Calculated properties

Compound, Method, Remark, Result
amorphous Si54Y29Ca17 oxide, r2SCAN+rVV10, a learned potential made the glass, density (d) 3.346 g/cc; Young's modulus E 74.688 GPa; mean cationic coordination number ⟨CN⟩ 5.027; bond length (mean) 2.033 Å; energy of formation -3.315 eV/atom
amorphous Ti88Sc12 oxide, r2SCAN+rVV10, a learned potential made the glass; this method failed its lab check; its conductivities tend to be low, Allen-Feldman thermal conductivity at 300 K 1.21 W/mK; 300 K thermal diffusivity 0.454 mm²/s
a-SbTeSe (atomic ratio Sb:Te:Se = 16:70:14), r2SCAN with HSE06's shift, a learned potential made the glass, n(1550 nm) 4.652
"a-Si–Al–P–O (16.7 at.% Si, 8.3 at.% Al, 8.3 at.% P and 66.7 at.% O)", r2SCAN+rVV10, a learned potential made the glass, harmonic vibrational heat capacity per unit mass at 100 K 0.264 J/(g K); harmonic vibrational heat capacity per unit mass at 150 K 0.415 J/(g K); harmonic vibrational heat capacity per unit mass at 200 K 0.543 J/(g K); harmonic vibrational heat capacity per unit mass at 250 K 0.650 J/(g K); harmonic vibrational heat capacity per unit mass at 300 K 0.740 J/(g K); harmonic vibrational heat capacity per unit mass at 400 K 0.877 J/(g K)
amorphous Ba50Hf27Ta23 oxide, r2SCAN+rVV10, a learned potential made the glass, minimum thermal conductivity at 300 K (Cahill-Pohl model) 0.58 W/mK; high-temperature amorphous limit of thermal conductivity (Cahill–Pohl) 0.61 W/mK; longitudinal acoustic (LA) sound velocity vLA 3.62 km s⁻¹; transverse sound velocity vt 1.84 km s⁻¹
a-InGeTe (atomic ratio In:Ge:Te = 20:17:63), r2SCAN+rVV10, a learned potential made the glass; this method failed its lab check; its conductivities tend to be low, harmonic (Allen-Feldman) thermal conductivity at 600 K 0.139 W/mK
MoNiCo metallic glass (atomic ratio Mo:Ni:Co = 55:34:11), r2SCAN meta-GGA, a learned potential made the glass; some cells are partly ordered, mass per unit volume 9.75 g/cc
amorphous Mg45Hf31Zr24 oxide, r2SCAN+rVV10, a learned potential made the glass; this method failed its lab check; its conductivities tend to be low, harmonic (Allen-Feldman) thermal conductivity at 600 K 1.12 W/mK